{"formula": "ordered In0.4Al0.6P0.8As0.2", "sg": "R3m", "xc": "DFT-r2SCAN", "hole mass (harmonic mean over directions) [m_e]": 0.289}
{"formula": "Cr9Os5Pt", "sg": "Cmm2", "xc": "DFT-PBE", "net moment [μB/atom]": 0.03}